Computed values

Zr2AgAl (space group I4/mmm), constrained to the Zr2ZnAl lattice / TM / density of states within about 0.2 eV of the Fermi level: 0.798 states/eV per atom / mean Fermi velocity: 4.100 10⁵ m/s
Ta4VCN4 (space group P3m1) / LDA / density of states within about 0.2 eV of the Fermi level: 0.353 states/eV per atom
AlZr6Sn (space group P-6m2), constrained to the MgZr6Sn lattice / r2SCAN / density of states within about 0.2 eV of the Fermi level: 0.638 states/eV per atom
Fe3GeAl2 (space group P4/mmm) / HSE06 (remark: doubtful: the cell isn't fully relaxed) / density of states within about 0.2 eV of the Fermi level: 0.402 states/eV per atom / spin polarisation near the Fermi level: -50.35 % / largest spin moment on one atom: 2.768 μB